DFT results

TiCaSe3 in P6_3/mmc by r2SCAN+rVV10 → wavelength (dip in reflectance) 540 nm, reflectance (dip in reflectance) 27 %